Simulation summary

compound & symmetry & case & functional & remark & a$_{iso}$(⁶⁷Zn) [MHz] & ⁶⁷Zn anisotropic hyperfine constant b (A∥ = a + 2b) [MHz] \\
\hline
indium gallium zinc oxide & P2/m & Zn$_{\mathrm{In}}$ center, Ga and Zn ordered in rows, charge 0, spin 1/2, on the In site with 6 O at a mean 2.19 Å, about C2h symmetry, nucleus: Zn with 6 O at 2.04 to 2.29 Å, part of the defect, 2.04 Å from the atom with the most spin & r2SCAN on HSE06 geometries & the isotropic part lacks core polarization & -57.5 & -13.1 \\
B4 zinc(II) oxide & - & Mn$_{\mathrm{Zn}}$ center, charge +1, spin 2, about Cs symmetry, nucleus: Zn with 4 O at 1.95 to 2.00 Å, 3.32 Å from the atom with the most spin, mean of 2 alike & r2SCAN on HSE06 geometries & the isotropic part lacks core polarization & 2.60 & 0.22 \\